First-principles data

rVV10 run on Hf3Te2 [I4/mmm], Sn substituting for Hf (10-fold site), 1 in 15 finished: density of states within about 0.4 eV of the Fermi energy = 0.582 states/eV per atom
PET-OMat-S (machine-learned potential) run on Y2HfZrZn12 [P-6m2] finished: bulk modulus B = 84 GPa
HSE06 hybrid DFT run on NbMoPt14 [P4/mmm], neutral Pt vacancy (site 5 of 5), 32-atom cell, from the pure elements (remark: doubtful: it includes the strain energy of another functional's geometry) finished: defect formation enthalpy ΔHf = 1.60 eV
DFT (PBEsol) run on Ti8Nb [I4/mmm], (110) surface plane, 12.3 Å thick film finished: density of states within about 0.2 eV of the Fermi energy = 1.911 states/eV per atom
optB88-vdW run on BaCuBi [P-6m2], neutral Bi vacancy, 24-atom cell finished: density of states within about 0.4 eV of the Fermi energy = 0.297 states/eV per atom
HSE06 hybrid DFT run on HfPdSi [Pnma], As_Si defect, 1 in every 8 substituted (remark: doubtful: it includes the strain energy of another functional's geometry) finished: substitution energy E_sub = 0.03 eV
rev-vdW-DF2 run on IrRhCo2 [I-4m2], (100) surface, 7.2 Å film finished: electron work function = 5.27 eV
N12 run on AgO [P42/mmc] finished: density of states within about 0.4 eV of the Fermi energy = 0.512 states/eV per atom
DFT (PBEsol) run on gamma′-TiCo3, Fe_Co defect, 1 in every 24 substituted finished: density of states within about 0.4 eV of the Fermi energy = 1.344 states/eV per atom, DOS spin polarization near EF = -13.70 %, net spin magnetization integrated over the cell = 6.255 μB, maximum local spin moment = 1.526 μB
PET-OMat-S+D3(BJ) (machine-learned potential) run on ordered In0.75Ga0.25Te0.25Se0.75 [Cm], Bi_Te defect (next to 3 In), 1 in every 6 substituted finished: substitution energy E_sub = 1.34 eV
PET-MAD-S 1.6 (machine-learned potential) run on Cu4Pd2AuSn [Amm2] finished: Hill shear modulus = 38.21 GPa, Hill-averaged Young's modulus = 104.5 GPa, highest Gamma-point phonon wavenumber of the calculated cell = 210.7 cm⁻¹, formation energy referenced to the P-6m2 phases of Cu6AuSn and Pd6AuSn = -55.01 meV atom⁻¹, Poisson's ratio (Voigt–Reuss–Hill average) = 0.367, aggregate compressional wave velocity VP = 4.004 km/s
r2SCAN meta-GGA run on ScZrSnC [P-6m2], (11-20) surface plane, 6.7 Å thick film finished: density of states within about 0.2 eV of the Fermi energy = 0.572 states/eV per atom